DLPNO-CCSD(T)/CBS//B3LYP-D4 plus ωB97M-V/SMD solvation run on aq. reaction producing SiH3(NH2) + SiF(OH)2(NHSiH3) from HF + Si(OH)2(NHSiH3)2, purely implicit solvation in pure water, undissociated molecules at 1 M (remark: checked against only a few measurements; the continuum hydrates HF too weakly) finished: Gibbs energy of reaction at 25 °C = -71.8 kJ/mol
r2SCAN run on titanium at the coincidence-site-lattice interface between copper (111) and titanium-terminated TiN(111), most stable interstitial configuration, interfacial area of 0.66 nm² per solute, 4:3 surface-cell matching, rotated 30°, strains of -2.4% and -2.4% applied to TiN (remark: not checked against measurements; an idealized interface, with no sites tried inside the TiN) finished: segregation energy from a substitutional site in bulk Cu (negative if bound) = 1.05 eV
r²SCAN+rVV10 run on wurtzite GaN with Y on 33.3% of the cation sites, (0001) film at +3% biaxial strain, one quasi-random Ga32Y16N48 cell finished: effective coordination number of Ga = 3.9, mean bond length of Ga = 1.995 Å, effective coordination number of Y = 4.2, mean bond length of Y = 2.266 Å, effective coordination number of N = 3.6, mean bond length of N = 2.047 Å
transition-state theory on optB88-vdW//r²SCAN+rVV10 run on amorphous TiO2 film surface with an areal OH density of 4.1/nm², reaction O-H* + Hf(NMe2)4 → O-Hf(NMe2)3* + HNMe2 (Hf(NMe2)4 = tetrakis(dimethylamido)hafnium) at a full inhibitor layer of acetylacetone (enol) (bound by Hacac + OH* → C5H7O2* + H2O; 2.0 per nm²), less one molecule per cell,, 1.46 nm² periodic slab, gas held at 10 Pa (remark: not checked against measurements; one patch of a glass that a learned potential made; with estimated vibrations) finished: Arrhenius activation energy of the reaction from the adsorbed state (250 °C) = 0.55 eV, log10 of the rate constant of the reaction from the adsorbed state in s⁻¹ (250 °C) = 7.8, log10 of the reverse rate constant in s⁻¹ (250 °C) = 2.2, log10 of the reaction probability per collision (250 °C) = 0.0
PBEsol run on clean Si(111)-2×2 with adatoms, band of the bend of SiH bonded to three Si (2 modes per cell) at the reacting site after the step GeH4(g) → GeH3* + H* (at an adatom and the nearest rest atom (bare Si and bare Si)), 1.5 nm² cell (remark: not checked against measurements; the product may have lower forms; rough, from few k-points) finished: infrared intensity (per cell, summed over both in-plane directions) = 580 km/mol
PBE0-D3(BJ) run on gaseous BMe3(NCMe), NCMe: acetonitrile finished: B-C distance (centre to ligand) = 1.619 Å, B-N distance (centre to ligand) = 1.594 Å, intrinsic atomic orbital charge on the central B = 0.18 e, Bader charge on the central B = 1.96 e
ωB97M(2)//PBE0-D3(BJ) run on gas-phase reaction RhF3 → RhF2 + F (remark: not checked against measurements) finished: reaction enthalpy at 298 K = 247.5 kJ/mol
PBEsol run on Ca5 Ge3 (I4/mcm), structure optimized with r2SCAN (remark: the structure isn't fully relaxed) finished: product ρλ of resistivity and mean free path (constant mean free path, along a) = 109 ×10⁻¹⁶ Ω m², product ρλ of resistivity and mean free path (constant mean free path, along c) = 105 ×10⁻¹⁶ Ω m², product ρλ of resistivity and mean free path (constant mean free path, from the conductivity's mean over directions) = 108 ×10⁻¹⁶ Ω m²
r²SCAN-D4//ωB97X-D3(BJ) run on the gas-phase dissociative ionization e⁻ + ZrCl4(NHMe2) → ZrCl3(NHMe2)⁺ + Cl + 2 e⁻ (remark: not checked against measurements) finished: thermochemical threshold energy at 0 K = 10.63 eV
binary-encounter-Bethe (BEB) theory on Hartree-Fock orbitals with an ωB97M-V threshold run on gaseous CrH, name: chromium monohydride (remark: not checked against measurements; Hartree-Fock's electronic state may differ from DFT's) finished: total electron-impact ionization cross section at 8 eV = 0.0659 Å², total electron-impact ionization cross section at 10 eV = 0.368 Å², total electron-impact ionization cross section at 12 eV = 0.894 Å², total electron-impact ionization cross section at 15 eV = 1.70 Å², total electron-impact ionization cross section at 20 eV = 2.78 Å², total electron-impact ionization cross section at 30 eV = 3.92 Å²
ωB97M-V//r²SCAN+rVV10 run on amorphous SiO2 with 4.1 OH per nm², HfI4 adsorbed on a full inhibitor layer of (dimethylamino)trimethylsilane (bound by SiMe3(NMe2) + H* → SiC3H9* + C2H7N; 2.8 per nm²), 1.45 nm² cell (remark: not checked against measurements; one patch of a glass that a learned potential made; the slab has a lower form) finished: molecular adsorption energy (negative if bound) = -0.56 eV
PBEsol on r²SCAN geometries run on amorphous Al2O3 sandwiched between two W(110) electrodes, model's only Al atom bonded to three W and two O in the amorphous Al2O3 in a stack (remark: atoms' shifts narrowly missed their lab check; one small model of the interface; the stack has a lower, rebuilt form; the shift's zero is unsure by a few tenths of an eV; the frozen core made Al's shifts 12% off in test molecules) finished: initial-state Al 2p binding-energy shift (relative to the mean line 3 to 5.5 Å from the metal in the amorphous Al2O3) = -0.82 eV
one-shot HSE06 on r²SCAN+rVV10 orbitals and geometries run on free-standing (01-11) film of 4 cation layers cut from hexagonal (P-3m1) La2O3, indices defined for lattice constants 3.9, 3.9, 6.1 Å, nothing adsorbed (remark: not checked against measurements) finished: surface energy (mean of both faces) = 0.67 J/m2, energy relative to the bulk hexagonal (P-3m1) phase = 285.9 meV per cation
LDA run on yttrium-doped wurtzite GaN (16.7% of cation sites), (0001) film, -2% biaxial strain, Ga40Y8N48 SQS cell, homogeneous polarization switching via the h-BN-like structure (remark: not checked against measurements) finished: switching barrier = 527.3 meV per formula unit, energy of the reversed state relative to the start, with the dopants left in place = 4.3 meV per formula unit
r2SCAN run on a-InGaZnO4 (cooling rate 270 K/ps), O atom (bonded to 3 In and 1 Zn; 3.82 Å from the defect) at interstitial H (charge +1; as a hydroxyl; nearest metals Ga at 2.4 Å, Zn at 2.5 Å, Zn at 2.6 Å, In at 2.9 Å and Zn at 2.9 Å) (remark: such values missed their lab check; a learned potential made the glass; includes a lasting rearrangement of the glass) finished: quadrupole coupling C_Q of ¹⁷O = 1.76 MHz, field-gradient asymmetry η = 0.71
HSE06 on r²SCAN geometries run on a-Ga-Zn-O (cation ratio Ga:Zn = 5:1), Ga atom (neighbours O at 1.91, 1.92, 2.00 and 2.02 Å; nearest metal Ga at 2.87 Å; 1.79 Å from the defect) with the most spin in its sphere at an O vacancy (charge +1; the missing O was bonded to 2 Ga and 1 Zn; nearest metals Ga at 1.8 Å, Ga at 2.1 Å, Zn at 2.4 Å, Ga at 2.8 Å and Ga at 3.2 Å) (remark: a learned potential made the glass; this form is never the stable one in HSE06) finished: net s spin on the atom (in its PAW sphere) = 0.131 electrons, net p spin on the atom (in its PAW sphere) = 0.069 electrons, net d spin on the atom (in its PAW sphere) = 0.008 electrons
r²SCAN+rVV10 run on 4-layer MoSe2 slab with an AbA-CaC-AcA-CbC stacking sequence, sites labeled bottom to top, uppercase for anions and lowercase for cations finished: spacing between the facing atomic planes of layers 1 and 2 (from the bottom) = 3.250 Å, spacing between the facing atomic planes of layers 2 and 3 (from the bottom) = 3.244 Å, spacing between the facing atomic planes of layers 3 and 4 (from the bottom) = 3.250 Å
HSE06 run on interstitial O in amorphous In-Ga-Zn oxide (In:Ga:Zn = 1:2:1), Fermi level at the conduction band minimum, against ½O2 (remark: a learned potential made the glass; not checked against measurements, and a related check on crystals missed) finished: standard deviation over sites of the formation energy (charge 0) = 0.20 eV, standard deviation over sites of the formation energy (charge -2) = 0.37 eV
RPBE run on rocksalt TiN, Ti-vacancy-assisted migration of Ti-site W, path: the lowest for long-range travel (remark: not checked against measurements) finished: migration barrier = 4.12 eV
rev-vdW-DF2 run on SiH3Cl adsorbed on a bare TiSi2 (C54) (001) slab, intact molecule, surface coverage 0.64 nm^-2 (remark: not checked against measurements; the thin slab distorts; the surface is metastable, as it has a lower form; at best metastable, as a reacted form is lower in r2SCAN+rVV10) finished: adsorption energy (negative if bound) = -1.16 eV
HSE06 (partly with r²SCAN force constants) + T-matrix and Boltzmann transport run on 3C-SiC (F-43m), Co on the Si site, +1 charge state, 1 × 10²⁰ defects per cm³, excluding phonon scattering by free carriers (remark: the same calculation in r2SCAN missed its lab check on dopants that give free carriers; from a small supercell, whose images affect the defect strongly) finished: mean phonon-defect scattering rate from the mass change alone (2 THz) = 0.087 ns⁻¹, mean phonon-defect scattering rate from the mass change alone (3 THz) = 0.53 ns⁻¹, mean phonon-defect scattering rate from the mass change alone (4 THz) = 2.2 ns⁻¹, mean phonon-defect scattering rate from the mass change alone (6 THz) = 30 ns⁻¹, mean phonon-defect scattering rate from the mass change alone (8 THz) = 110 ns⁻¹, mean phonon-defect scattering rate from the mass change alone (12 THz) = 43 ns⁻¹
TASK run on O vacancy near the interface of amorphous HfO2 on monolayer WSe2, within a-HfO2, 2.0 Å beyond interface 2, first shell of 3 Hf (remark: one site in one model; one charge is only metastable; the defect moves or rebonds away from this site; the same calculation in HSE06 missed its lab check) finished: transition level above valence band of monolayer WSe2 (+1/0) = -0.77 eV
HISS run on a Si dangling bond (backed by three O) near the interface of SiO2 on Si0.75Ge0.25(001) strained to Si, 3.6 Å into the amorphous SiO2 from interface 2, total charge 0, reaction: Si• + H2 → Si-H + H (remark: one path at one site in one model; the same calculation in HSE06 missed its lab check) finished: forward barrier = 0.49 eV
r2SCAN run on ordered Hf0.5Zr0.5O2 (Cmmm), La on the Zr site finished: Bader charge of the La atom (defect charge -1) = 2.16 e